1. CdHgSTe (space group R3m, #160): MACE-MPA-0 (machine-learned potential) energy of formation -0.30 eV per atom
2. BaCu<sub>2</sub>O<sub>6</sub>Sr<sub>3</sub> (space group C2, #5): MACE-MPA-0 (machine-learned potential) energy of formation -2.16 eV per atom
3. Sb<sub>2</sub>S<sub>3</sub> (antimony(III) sulfide) (space group C2/m, #12): rVV10 (remark: doubtful: it includes the strain energy of another functional's geometry) energy of formation -0.33 eV per atom [lab value: Sb2S3 (amorphous, orange): formation enthalpy = -147.3 kJ/mol (298 K)]
4. SrHfBi2Sb4 (space group P4/mmm): PET-OMat-S (machine-learned potential) energy of formation -0.18 eV per atom
5. C14 Be<sub>2</sub>V (space group P6<sub>3</sub>/mmc, #194): PET-MAD-S 1.6 (machine-learned potential) energy of formation -0.24 eV per atom
6. InO<sub>4</sub>ScZn (space group R3m, #160): DFT-LDA (remark: doubtful: it includes the strain energy of another functional's geometry) energy of formation -2.43 eV per atom
7. InSSbTe<sub>2</sub> (space group R3m, #160), 2D sheet, 1-layer-thick film: PBE+D3(BJ) energy of formation -0.14 eV per atom
8. Ge<sub>3</sub>Sb<sub>2</sub>Se<sub>3</sub>Te<sub>3</sub> (space group Cm, #8): SCAN (remark: doubtful: it includes the strain energy of another functional's geometry) energy of formation -0.08 eV per atom
9. A15 AlMo<sub>3</sub>: r2SCAN meta-GGA (remark: doubtful: it includes the strain energy of another functional's geometry) energy of formation -0.26 eV per atom
10. GeSbScSe<sub>4</sub> (space group R3m, #160): PET-OMat-S (machine-learned potential) (remark: doubtful: it includes the strain energy of another functional's geometry) energy of formation -0.40 eV per atom
11. CsRbKCrF6 (space group F-43m, no. 216): DFT (PBEsol) energy of formation -2.83 eV per atom
12. Al<sub>2</sub>As<sub>7</sub>B<sub>2</sub>In<sub>4</sub>Sb (space group Amm2, #38): r2SCAN meta-GGA energy of formation -0.17 eV per atom
13. Heusler Ag<sub>2</sub>LiSn: DFT (PBEsol) energy of formation -0.26 eV per atom
14. CsBrF<sub>6</sub> (caesium hexafluorobromate) (space group R-3, #148): DFT (PBE) (remark: doubtful: it includes the strain energy of another functional's geometry) energy of formation -1.52 eV per atom
15. ZnIn3Se3S (space group Pm-3m): PET-OMat-S (machine-learned potential) energy of formation -0.42 eV per atom
16. In2GaAlS6 (space group R3, no. 146): MACE-MPA-0 (machine-learned potential) energy of formation -0.61 eV per atom
17. ClIRb<sub>2</sub> (space group P4/mmm, #123): PBE+D3(BJ) (remark: doubtful: it includes the strain energy of another functional's geometry) energy of formation -1.90 eV per atom
18. GeSSeSn (space group P2<sub>1</sub>/m, #11): rev-vdW-DF2 energy of formation -0.42 eV per atom
19. YScAl3N5 (space group Imm2): SevenNet-l3i5+D3(BJ) (machine-learned potential) energy of formation -1.40 eV per atom
20. AlInN<sub>5</sub>Sc<sub>3</sub> (space group Imm2, #44): DFT (PBEsol) energy of formation -1.41 eV per atom
21. CHf<sub>2</sub>N<sub>2</sub>Zr (space group C2, #5): MACE-MPA-0 (machine-learned potential) energy of formation -1.59 eV per atom
22. Pb4Te3Se (space group Pmmm): r2SCAN meta-GGA energy of formation -0.54 eV per atom
23. As<sub>2</sub>Sb<sub>2</sub>Ta<sub>5</sub> (space group C2/m, #12): PET-OMAD-S (machine-learned potential) energy of formation -0.40 eV per atom
24. CaIn (space group I4/mmm, #139): DFT (PBEsol) energy of formation -0.51 eV per atom
25. 3R-molybdenum diselenide, 2D sheet, 1-layer-thick film: rVV10 (remark: doubtful: it includes the strain energy of another functional's geometry) energy of formation -0.47 eV per atom
26. N<sub>4</sub>NbTa<sub>2</sub>V (space group Amm2, #38): r2SCAN+rVV10 (remark: doubtful: it includes the strain energy of another functional's geometry) energy of formation -1.38 eV per atom
27. HgS<sub>8</sub>Zn<sub>7</sub> (space group Pm, #6): DFT (PBE) energy of formation -0.70 eV per atom
28. As<sub>8</sub>MoNbTaW (space group Cm, #8): DFT-LDA (remark: doubtful: it includes the strain energy of another functional's geometry) energy of formation -0.38 eV per atom
29. GePt<sub>2</sub>Si (space group P2<sub>1</sub>/c, #14): r2SCAN+rVV10 (remark: doubtful: it includes the strain energy of another functional's geometry) energy of formation -0.58 eV per atom
30. La4Mg3Zn (space group Im-3m): PET-MAD-S 1.6 (machine-learned potential) energy of formation -0.15 eV per atom
31. Cu<sub>4</sub>OS (space group P-43m, #215): DFT (PBEsol) energy of formation -0.21 eV per atom
32. AlNbO4 (space group P21): DFT-LDA (remark: doubtful: it includes the strain energy of another functional's geometry) energy of formation -3.09 eV per atom